[DFT (PBE)] PtNiAu2 (P2/m) (remark: doubtful): formation energy per atom = 0.1 eV atom⁻¹
[DFT (r2SCAN)] TiWO5 (Pm, monoclinic): formation energy per atom = -2.6 eV atom⁻¹
[SevenNet-l3i5 (machine-learned potential)] AgCu5Sb2 (Amm2, orthorhombic): formation energy per atom = 0.1 eV atom⁻¹
[DFT (PBE)] BaCdSbF (P4/nmm, tetragonal) (remark: doubtful: it includes the strain energy of another functional's geometry): formation energy per atom = -1.9 eV atom⁻¹
[PET-OMat-S (machine-learned potential)] ordered ZnS0.5Se0.25Te0.25 (P3m1, trigonal), ordered, space group P3m1, 10% unlike pairs: formation energy per atom = -0.7 eV atom⁻¹
[DFT (PBEsol)] GaIn2PAs2 (P3m1): formation energy per atom = -0.2 eV atom⁻¹
[DFT (PBE)] V7Os6C8 (P6/m, hexagonal): formation energy per atom = 0.3 eV atom⁻¹
[DFT (PBE)] Ba2SrSn3O9 (P4/mmm, tetragonal): formation energy per atom = -2.2 eV atom⁻¹
[PBE+D3] PbSn9 (C2, monoclinic) (remark: doubtful: it includes the strain energy of another functional's geometry): formation energy per atom = 0.0 eV atom⁻¹
[DFT (PBE)] WTaC2 (R-3m): formation energy per atom = -0.2 eV atom⁻¹
[DFT (PBE)] LaYCr2O6 (P4/mmm) (remark: not the ground state): formation energy per atom = -2.6 eV atom⁻¹
[PBE+D3(BJ)] TaHfTe4 (P2/m): formation energy per atom = -0.5 eV atom⁻¹